When a C atom (bonded to 3 H and Al; one of 2 alike) of intact adsorbed AlMe2Cl on amorphous SiO2 with 4.1 OH per nm² (coverage 0.69 per nm²) is calculated with r2SCAN ΔSCF on r2SCAN+rVV10 geometries (remark: its lab check passed, but had no case like this; one small patch, and a learned potential made the glass; the surface is metastable, as it has a lower form), the C 1s core-level binding energy (CLBE, from the surface's pre-adsorption vacuum level, aligned to one measured peak) is 288.50 eV.
We ran RPBE ΔSCF on r2SCAN+rVV10 geometries on a C atom (in CH3; bonded to 3 H, and to 3 Ru of the surface) of reacted AlMe2Cl (split into CH3Al (on Ru), CH3 (on Ru) and Cl (on Ru)) on clean Ru(0001) (surface concentration Γ = 0.99 nm⁻²) (remark: its lab check passed, but had no case like this; other products may be lower) and found that its C 1s binding energy (referenced to the Fermi level, calibrated to one measured line) is 284.19 eV.
We ran PBEsol ΔSCF on r2SCAN+rVV10 geometries on a C atom (bonded to 3 H and Al, and to Al of the surface; one of 2 alike) of intact adsorbed AlMe2Cl on bare α-Al2O3(0001) (coverage 0.73 per nm²) (remark: its lab check passed, but had no case like this) and found that its C 1s core-level binding energy (CLBE, from the surface's pre-adsorption vacuum level, aligned to one measured peak) is 289.60 eV.